Simulation summary

Within r²SCAN, a Ga atom (with a share of the trapped electrons; neighbours O at 1.89, 1.94, 1.95 and 2.07 Å; nearest metal In at 2.75 Å; 1.75 Å from the defect) at an O vacancy (charge 0; the missing O was bonded to 1 In and 2 Ga; nearest metals In at 1.6 Å, Ga at 1.7 Å, Ga at 2.1 Å, Ga at 3.5 Å and Ga at 3.7 Å) in amorphous multicomponent oxide with In, Ga and Zn cations in a mole ratio of 1:2:1 (remark: such values missed their lab check; a learned potential made the glass) is found to have a quadrupole coupling C_Q of ⁷¹Ga of 21.8 MHz and a field-gradient asymmetry η of 0.14.
LaPt5 (P6/mmm) (cell and coordinates from the r²SCAN meta-GGA) was studied in LAK, where its product ρλ of resistivity and mean free path (constant mean free path, along a) equals 15.0 ×10⁻¹⁶ Ω m², its product ρλ of resistivity and mean free path (constant mean free path, along c) equals 7.08 ×10⁻¹⁶ Ω m² and its product ρλ of resistivity and mean free path (constant mean free path, from the conductivity's mean over directions) equals 10.9 ×10⁻¹⁶ Ω m².
A Fe(Ga)-V(Ga) pair in wurtzite GaN (charge -3, spin 5/2, about C1 symmetry, nucleus: Ga with 4 N at 1.85 to 1.99 Å, 3.14 Å from the atom with the most spin) was studied in DD-PBE0 on HSE06 geometries (remark: the isotropic part lacks core polarization), where its isotropic ⁶⁹Ga hyperfine coupling a equals 21.0 MHz and its axial ⁶⁹Ga hyperfine coupling b (A∥ = a + 2b) equals 1.65 MHz.
Within transition-state theory on r²SCAN+rVV10, the reaction AsH3(g) → AsH2* + H* (dissociative adsorption) at the two atoms of one dimer (bare Si and bare Si) on clean Si(001)-2x1, one subsurface Sb just under the site (2.36 nm² supercell) (remark: this method missed its lab check on barriers) is found to have a log10 of the rate of crossing the barrier in s⁻¹ (from the gas at 1 Torr, per free site, 400 °C) of 4.4, a log10 of the rate of crossing the barrier in s⁻¹ (from the gas at 1 Torr, per free site, 600 °C) of 4.0, a log10 of the rate of crossing the barrier in s⁻¹ (from the gas at 1 Torr, per free site, 800 °C) of 3.8 and a log10 of the rate of crossing the barrier in s⁻¹ (from the gas at 1 Torr, per free site, 1000 °C) of 3.6.
Within r²SCAN, V_O + N near the interface of a-Al2O3 on a-InGaZn4O7 (in the amorphous InGaZn4O7, 1.0 Å away from interface 1) (remark: one site in one model; a metastable level in HSE06; the glass itself may hold the carrier; includes a wider rearrangement of the stack; the same calculation in HSE06 missed its lab check) is found to have a transition level above valence band of amorphous InGaZn4O7 (+2/+1) of 0.72 eV and a transition level above valence band of amorphous InGaZn4O7 (+1/0) of 0.02 eV.
Within r²SCAN+rVV10, polar o-Hf0.5Zr0.5O2 with 6.25% of the cations replaced by Sc and 1.56% of the O sites left vacant as compensation (-3% biaxially strained (001) film, disorder represented by a single Hf15Zr15Sc2O63 SQS, concerted polarization flip via Pbcm as the oxygens pass between cations from one side of their plane to the other) is found to have a volume per cation site (at the transition state) of 32.21 Å³ and a theoretical band gap (at the transition state) of 4.15 eV.
Within a collision-limit estimate on CCSD(T)//PBE0-D3(BJ), the gas-phase reaction Hf(MeCp)2Me(OMe) → Hf(MeCp)Me(OMe) + MeCp (remark: not checked against measurements) is found to have a log10 of an upper bound on the high-pressure rate constant in s⁻¹ (200 °C) of -22.2, a log10 of an upper bound on the high-pressure rate constant in s⁻¹ (300 °C) of -14.6 and a log10 of an upper bound on the high-pressure rate constant in s⁻¹ (400 °C) of -9.2.
Within detailed balance with unit sticking on r²SCAN+rVV10//rev-vdW-DF2, RhCl(CO)2* on Rh(111) (remark: the same calculation in rev-vdW-DF2 missed its lab check on binding energies; the slab's lower magnetic state isn't used) is found to have a log10 of the desorption rate constant in s⁻¹ (200 °C) of -25.3, a log10 of the desorption rate constant in s⁻¹ (300 °C) of -17.7 and a log10 of the desorption rate constant in s⁻¹ (400 °C) of -12.5.
A surface O atom (bonded to 2 Si, and to Al of the adsorbate; 1.0 Å below the adsorbate-free surface's top heavy atom) beside intact adsorbed AlMe2(OiPr) on amorphous SiO2 with 4.1 OH per nm² (coverage 0.69 per nm²) was studied in HSE06 ΔSCF on r²SCAN+rVV10 geometries (remark: its lab check passed, but had no case like this; one small patch, and a learned potential made the glass; the surface is metastable, as it has a lower form; at best metastable, as a reacted form is lower), where its core-level O 1s binding energy (from the vacuum level of the adsorbate-free surface, calibrated to one measured line) equals 537.68 eV and its core-level O 1s binding-energy shift (relative to the substrate's own line) equals -0.49 eV.
Within PBEsol on r²SCAN+rVV10 geometries, a free-standing TiO2(100) thin film (rutile, P42/mnm, 6 cation layers) (2×2 cell of area 54 Å², 3 O on each side replaced one-for-one with NH) (remark: not checked against measurements) is found to have a surface energy (mean of both faces, relative to the crystal and free NH3 and H2O at 0 K) of 1.71 J/m² and an energy change from the bare film (per O replaced by NH, taking up NH3 and giving off H2O, negative if favorable) of 1.014 eV.
gaseous VO2F⁺ (doublet, cation of: fluorodioxovanadium) was studied in ωB97X-D3(BJ), where its harmonic wavenumber (mode 1 of 6 in ascending order) equals 193 cm-1, its harmonic wavenumber (mode 2 of 6 in ascending order) equals 255 cm-1, its harmonic wavenumber (mode 3 of 6 in ascending order) equals 278 cm-1, its harmonic wavenumber (mode 4 of 6 in ascending order) equals 639 cm-1, its harmonic wavenumber (mode 5 of 6 in ascending order) equals 861 cm-1 and its harmonic wavenumber (mode 6 of 6 in ascending order) equals 1090 cm-1.
Within r²SCAN-D4//ωB97X-D3(BJ), the gas-phase dissociation CBr → C + Br (remark: not checked against measurements) is found to have a bond dissociation energy at 0 K of 3.59 eV.